Calculated properties

Formula  Space group  Case  Method  Result
triclinic EuCuW2O8  P-1  -  r2SCAN+U  net magnetic moment μ 0.50 μB per atom
MnGa4  Im-3m  -  DFT-r2SCAN  orbital-resolved DOS at EF for Mn 3d (eV⁻¹ per Mn atom) 0.28; orbital-resolved DOS at EF for Ga 4s (eV⁻¹ per Ga atom) 0.011; orbital-resolved DOS at EF for Ga 4p (eV⁻¹ per Ga atom) 0.19
cubic HgIn2Bi  Fm-3m  -  r2SCAN+rVV10  mean atomic volume 27.7 Å3/atom
triclinic Na6RuF12  P-1  99Ru Mössbauer effect  DFT-r2SCAN  chemical isomer shift of Ru relative to ruthenium metal 0.07 mm/s; nuclear quadrupole coupling constant of ruthenium -0.13 mm/s; Vzz(Ru) -1.68 ×10²¹ V/m²; EFG asymmetry (Ru) 0.38
C4H20B20Te4  P-1  -  r2SCAN+rVV10  shear modulus of elasticity 7.0 GPa; elastic modulus 17.5 GPa; Poisson ratio 0.25; mass density 2.46 g/cm^3; bulk modulus B 11.1 GPa; universal anisotropy index A^U 2.0
trigonal Mg2CdSb2  P3m1  -  r2SCAN+rVV10  Fermi-level DOS including spin-orbit effects 0.016 per eV per atom
orthorhombic Na3PdH4  Pmn21  -  DFT-r2SCAN  density of states at the Fermi level 0.12 per eV per atom
monoclinic Sr2Sc3Bi4  P21/c  -  r2SCAN+rVV10  Sc–Bi nearest-neighbor distance 2.97 Å; Sr–Bi nearest-neighbor distance 3.20 Å
monoclinic Cr2MoO8  Cm  -  r2SCAN+U+rVV10  maximum integrated spin magnetization within an atomic sphere 0.79 μB
MnSbO4  I41md  -  r2SCAN+U  mean atomic volume 11.0 Å3/atom
tetragonal Mg2Ru5GaP2  P4/mbm  -  DFT-r2SCAN  elastic stiffness C11 284 GPa; elastic stiffness C12 133 GPa; elastic stiffness C13 129 GPa; elastic stiffness C33 368 GPa; elastic stiffness C44 99.5 GPa; elastic stiffness C66 95.5 GPa
tetragonal Ti3Se  I-4  -  DFT-r2SCAN  ΔEf -0.70 eV atom⁻¹
tetragonal LaCeO2Cl2  P4mm  -  r2SCAN+U  Ce–O nearest-neighbor distance 2.37 Å; La–O nearest-neighbor distance 2.39 Å; La–Cl nearest-neighbor distance 3.16 Å; Ce–Cl nearest-neighbor distance 3.17 Å
KPbPuCl6  P42nm  -  DFT-HSE06  calculated band-gap energy 3.52 eV
trigonal YPd3As2  P-3m1  -  DFT-r2SCAN  n(Y 4d) per atom summed over filled states 2.1; occupied Y 4d band centre relative to EF -3.01 eV; n(Pd 4d) per atom summed over filled states 9.2; occupied Pd 4d band centre relative to EF -3.37 eV; n(As 4s) per atom summed over filled states 1.6; occupied As 4s band centre relative to EF -11.89 eV
orthorhombic K2MnS3  Cmcm  -  r2SCAN+rVV10  ΔEf -1.12 eV atom⁻¹
tetragonal La2Pt4In3Sn  P-4m2  -  DFT-r2SCAN  width of the energy range where the principal components of Re ε differ in sign 0.00 eV; interband ε2 averaged over 800–2500 nm 38
monoclinic NaGe(CO3)(PO4)  P21/m  -  DFT-r2SCAN  r2SCAN band gap before spin-orbit correction 5.15 eV
Rb2PdH4  P42/mnm  -  DFT-r2SCAN  Vzz(Rb) 1.83 ×10²¹ V/m²; EFG asymmetry (Rb) 0.00; Rb quadrupolar coupling magnitude 5.91 MHz; highest ν_NQR(Rb) 2.96 MHz
Pr3MnBi5  P63/mcm  -  r2SCAN+rVV10  magnitude of the Mn spin magnetic moment with spin-orbit coupling, excluding 4f moments 4.21 μB; total spin moment without the 4f contribution (with SOC) 4.09 μB per formula unit
CaAgScSe3  Cmcm  -  r2SCAN shifted to the HSE06 gap  long-wavelength index of refraction 2.77; high-frequency dielectric constant ε∞ 7.70; 589 nm refractive index 3.15; Δn (long-wavelength limit) 0.055; birefringence at a wavelength of 589 nm 0.080; energy at which direct absorption first reaches 1 per micrometre 1.97 eV
orthorhombic Sc2Pd7Au3  Fmmm  -  DFT-r2SCAN  Drude plasma frequency 3.65 eV; vF,rms 5.24 ×10⁵ m/s; ρλ 20.5 ×10⁻¹⁶ Ω m²; smallest intraband plasma frequency 2.67 eV; maximum plasma frequency 4.11 eV; best-axis ρλ 16.2 ×10⁻¹⁶ Ω m²
rhombohedral Na3MnRh3O8  R-3m  -  r2SCAN+U  CBM effective mass 2.60 mₑ
rhombohedral K4ZnP2  R-3m  -  r2SCAN + spin-orbit coupling  spin splitting ΔEVB 0.00 meV; VB spin-splitting coefficient α 0.00 eV Å; spin splitting of the conduction band 0.00 meV; SOC-induced spin-splitting parameter α (conduction band) 0.00 eV Å